r²SCAN+rVV10 predicts that a neutral Sn atom on Al's site in clean AlN(11-20) (1.07 nm² cell) (remark: the reference has a trapped carrier, so it depends on that one's depth; charges from the smooth valence density) has a Bader charge of the Sn atom (in the top atomic layer) of 1.49 e, a Bader charge of the Sn atom (in the second atomic layer) of 1.95 e, a Bader charge of the Sn atom (in the third atomic layer) of 1.96 e, a Bader charge of the Sn atom (in the fourth atomic layer) of 1.98 e and a Bader charge of the Sn atom (in the fifth atomic layer) of 1.97 e. r2SCAN predicts that a Ga atom (bonded to 5 O; 2.45 Å from the defect) at interstitial H (charge -1; as a hydroxyl; nearest metals Ga at 2.4 Å, Ga at 2.5 Å, Ga at 2.7 Å, Ga at 2.7 Å and Ga at 2.8 Å) in amorphous Ga2O3 (remark: not checked against measurements; a learned potential made the glass; metals trap two of the electrons; without the cell's charged background, about 0.2 eV higher per unit of positive charge; with the core hole its sign may differ) has an initial-state Ga 1s binding-energy shift (relative to its element's mean in the defect-free film) of -0.23 eV and an initial-state Ga 1s binding-energy shift (relative to the same atom without the defect) of -0.21 eV. r²SCAN-D4//ωB97X-D3(BJ) predicts that the reactant complex of the gas-phase ligand exchange MoO(CH3)2Cl2 + Al(CH3)3 → MoO(CH3)3Cl + Al(CH3)2Cl (singlet) (remark: not checked against measurements) has an enthalpy at 298 K relative to the separated reactants of -31.1 kJ/mol. one-shot HSE06 on r²SCAN+rVV10 orbitals and geometries gives free-standing wz-ZnO(0001) (bulk space group P6_3mc, thickness of 7 cation layers) (2×2 cell, 2 pairs of OH⁻ (+ face) and H⁺ (− face), 1 Zn → Mg per 36 Å² cell, dopants in the outermost cation plane at the + face) (remark: the same calculation in r2SCAN+rVV10 missed its lab check) a segregation energy from the film's middle (negative if favorable) of -0.222 eV per Mg. r2SCAN gives an O atom (neighbours In at 2.06 Å (which has 4 O), In at 2.09 Å (6 O), Zn at 2.14 Å (5 O); 3.47 Å from the defect) at an O vacancy with one H 3.0 Å away (charge 0; as H on metal; the missing O was bonded to 1 In, 1 Ga and 1 Zn; the metals nearest to the vacant site are Zn at 1.7 Å, In at 2.1 Å, Ga at 2.5 Å, Zn at 3.2 Å and Zn at 3.5 Å) in amorphous InGaZnO4 generated with a cooling rate of 270 K/ps (remark: not checked against measurements; a learned potential made the glass; this form is never the stable one in HSE06) an isotropic ¹⁷O hyperfine coupling of -64.0 MHz, a principal ¹⁷O hyperfine value (smallest in size) of -41.0 MHz, a principal ¹⁷O hyperfine value (middle in size) of -42.0 MHz and a principal ¹⁷O hyperfine value (largest in size) of -108 MHz. r2SCAN gives Ru (Fm-3m) (in uniaxial strain normal to (100), lateral lattice held) (remark: not checked against measurements; run without spin, though a magnetic state lies lower at the highest stress; in r2SCAN an instability sets in before the peak) an ideal strength in uniaxial strain (first peak of the true stress) of 56.8 GPa, an engineering tensile strain at the peak stress of 27 % and a ratio of the ideal strength to the longitudinal modulus of 0.113. HSE06-D3(BJ)//r²SCAN+rVV10 predicts that the reaction O-H* + Ti(OtBu)4 → O-Ti(OtBu)3* + tBuOH (first ligand exchange) on α-cristobalite SiO2(101) with a single-silanol surface concentration of 4.9 × 10¹⁴ cm⁻² (in-plane supercell area of 1.63 nm²) (remark: not checked against measurements) has an adsorption energy before reaction (negative if bound) of -1.34 eV, a reaction energy (from the separated reactants to the separated products) of -1.21 eV, a reaction energy (from the separated reactants to the separated products, at the best site found) of -1.29 eV, a reaction energy (from the separated reactants to the adsorbed products, before desorption) of -0.97 eV and a desorption energy of the gaseous product of -0.24 eV. ωB97X-D3(BJ) predicts that the gas-phase addition Mo((CH3)3CN)2(N(CH3)2)2 + BH3 → MoH(BH2NC(CH3)3)((CH3)3CN)(N(CH3)2)2 has a transition-state entropy at 298 K and 1 bar (relative to the separated reactants, singlet path, step 2 of 2) of -191.5 J/(mol K) and a zero-point contribution to the transition-state enthalpy (relative to the separated reactants, singlet path, step 2 of 2) of 14.0 kJ/mol. TASK on r²SCAN geometries gives Zn-site-doped InGaZnO4 (R3m, Sn/(Sn + Zn) = 6.25 at.%, N_Sn = 7.7×10²⁰ cm⁻³) (ordered uncharged dopants in a crystal with separate gallium and zinc layers, r2SCAN-optimized lattice of the undoped material, spin-orbit effects ignored) (remark: the same calculation in HSE06 missed its lab check; its carriers just fill a band of the ordered array, and might be free in a random alloy) a computed change in the band gap on doping (between the host-like band edges) of -0.174 eV. r2SCAN gives SiGe (F-43m) with a substitutional magnesium concentration of 1.5×10²¹ cm⁻³ (6.25% of the silicon sublattice) (ordered alloy phase, periodic dopants in the neutral charge state, undoped r2SCAN lattice vectors, spin-orbit effects omitted) (remark: the same calculation in HSE06 missed its lab check) a computed change in the band gap (undoped host with as many holes in jellium) of 0.064 eV, an optical effective mass (undoped host with as many holes in jellium) of 0.394 m_e and a unscreened plasma energy (undoped host with as many holes in jellium) of 3.20 eV. RPBE//rev-vdW-DF2 gives H2* → 2 H* on aluminum/iridium-terminated IrAl(110) precovered with 8.8 chlorine atoms per square nanometre (in-plane cell area 1.02 nm²) (remark: the surface itself rearranges; the barrier may be too low, as DFT didn't follow the whole path) a reverse activation barrier from the separately adsorbed products of 2.13 eV. PBEsol gives Ce-doped polar orthorhombic Hf0.5Zr0.5O2 (Pca2₁) with Ce on 12.5% of cation sites (biaxially strained (0%) (111) film, single Hf14Zr14Ce4O64 SQS, coherent polarization reversal through the tetragonal structure) (remark: the same calculation in r2SCAN+rVV10 missed its lab check; real films switch at far lower fields) an intrinsic coercive field from the path's steepest slope (forward) of 9.6 MV/cm and an intrinsic coercive field from the path's steepest slope (backward) of 9.2 MV/cm. RPBE//rev-vdW-DF2 gives the decomposition of surface-bound CH3CH2I to surface-bound C2H5 and I on Mo(110) already carrying 5.3 I adatoms per nm² (in-plane cell area 1.12 nm²) (remark: the layer rearranges into a higher form than its reference, and a lower one may exist) a reverse activation barrier from the separately adsorbed products of 1.26 eV. RPBE on r²SCAN geometries predicts that one impact of a neutral 25 eV N atom on bare Si(100), with buckled dimers (p(2×2)) (incident along the normal, on a line that passes 1.79 Å from Si at the top and 0.84 Å from Si 1.4 Å below the top, slab at 0 K) (remark: not checked against measurements; not converged with the k-mesh; one trajectory, not a mean) has a lasting energy change (of the relaxed slab holding the N and whatever left it, at rest, over the untouched slab and the free projectile) of 1.21 eV. r2SCAN gives a Zn atom (neighbours O at 1.89, 1.96 and 2.05 Å; H at 1.61 Å; nearest metal In at 2.93 Å; 1.61 Å from the defect) at interstitial H (charge -1; as H on metal; nearest metals Zn at 1.6 Å, In at 1.9 Å, In at 3.0 Å, In at 3.4 Å and In at 3.5 Å) in a-In–Ga–Zn–O with cation ratio In:Ga:Zn = 3:1:1 (remark: such values missed their lab check; a learned potential made the glass; usually not the lowest form at this charge) a quadrupole coupling C_Q of ⁶⁷Zn of -23.7 MHz and a field-gradient asymmetry η of 0.66. HSE06 predicts that hydrogen in an interstitial position neighboring a gallium substitutional on titanium in rutile titanium dioxide (#136) (charge -1, spin 1/2, about C1 symmetry, nucleus: O with 3 Ti at 1.87 to 2.04 Å, 2.04 Å from the atom with the most spin) has a principal ¹⁷O hyperfine value (smallest in size) of 0.48 MHz, a principal ¹⁷O hyperfine value (middle in size) of 7.60 MHz, a principal ¹⁷O hyperfine value (largest in size) of 9.07 MHz and a core-polarization part of the isotropic ¹⁷O hyperfine coupling of -1.01 MHz. HSE06 on r²SCAN geometries gives an O atom (bonded to 4 In; 3.78 Å from the defect) at interstitial H (charge -1; as a hydroxyl; nearest metals In at 2.4 Å, Ga at 2.4 Å, In at 2.6 Å, In at 2.6 Å and In at 3.1 Å) in amorphous In-Ga-O with In:Ga = 2:1 (remark: such values missed their lab check; a learned potential made the glass; metals trap two of the electrons, and in HSE06 such forms are almost never as stable as charge +1; includes a lasting rearrangement of the glass) a quadrupole coupling C_Q of ¹⁷O of 2.32 MHz. LAK on r²SCAN geometries predicts that a Ga atom (bonded to 5 O; to 4 O without the defect; 2.47 Å from the defect) at interstitial H (charge +1; as a hydroxyl; nearest metals Ga at 2.5 Å, Ga at 2.6 Å, In at 2.8 Å, Ga at 2.8 Å and In at 2.9 Å) in amorphous In-Ga oxide (In:Ga = 1:5) (remark: such values missed their lab check; a learned potential made the glass) has a quadrupole coupling C_Q of ⁷¹Ga of -24.3 MHz. LAK ΔSCF on r²SCAN geometries gives a Ga atom (with a share of the trapped electrons; neighbours O at 1.89, 1.90 and 1.97 Å; nearest metal Zn at 2.47 Å; 3.17 Å from the defect) at interstitial H (charge -1; as a hydroxyl; nearest metals Zn at 2.5 Å, Ga at 2.5 Å, Zn at 2.6 Å, Zn at 2.7 Å and Zn at 3.0 Å) in amorphous Ga-Zn-O with Ga:Zn = 1:2 (remark: not checked against measurements; a learned potential made the glass; metals trap two of the electrons, and in HSE06 such forms are almost never as stable as charge +1; includes a lasting rearrangement of the glass; without the cell's charged background, about 0.2 eV higher per unit of positive charge) a core-level Ga 2p binding-energy shift (relative to its element's mean in the defect-free film) of -0.71 eV. r2SCAN gives polar orthorhombic (Pca21) Hf0.5Zr0.5O2 with La on 12.5% of the cation sites and F on 6.25% of the anion sites (stress-free, one Hf14Zr14La4O60F4 SQS, monodomain, 1 = long axis, 3 = polarization direction with fluorite as the nonpolar reference) (remark: not checked against measurements) a piezoelectric constant e33 of -1.31 C/m², a piezoelectric constant e31 of -1.96 C/m², a piezoelectric constant e32 of -1.23 C/m², a piezoelectric constant e15 of -0.28 C/m² and a piezoelectric constant e24 of 0.61 C/m². r²SCAN+rVV10 gives Ti-for-S substitution in a freestanding 1T-phase HfS2 monolayer (remark: such values missed their lab check) a transition level above valence band (+2/+1) of 0.70 eV, a transition level below conduction band (+2/+1) of 0.92 eV and a transition level relative to the vacuum level (+2/+1) of -6.00 eV. r²SCAN+rVV10 on rescaled PBEsol geometries gives the (3 3 -1) surface of Rh (Fm-3m) (unreconstructed, vicinal to (110)) (remark: not checked against measurements; run without spin, though a magnetic state lies lower) a work function of 4.79 eV. one-shot HSE06 on r²SCAN+rVV10 orbitals and geometries gives a GaN (110) slab, free-standing, with 10 cation monolayers, taken from bulk zinc blende (F-43m) GaN (6 H2O adsorbed per side per 57 Å², (2×2) surface unit cell, indices of the 4.5 × 4.5 × 4.5 Å bulk cell) (remark: not checked against measurements; some molecules are loosely bound and turn easily; sensitive to the arrangement of H) a change in ionisation energy from the bare film (from the bulk band edge, mean of both faces) of -0.94 eV. optB88-vdW//rev-vdW-DF2 gives the reaction CHCHCHCHC* → CHCCHCHC* + H* on Al/Cu-terminated η2-CuAl(001) (axes b < c < a) (remark: the same calculation in rev-vdW-DF2 missed its lab check) an activation barrier from the adsorbed reactant of 1.39 eV.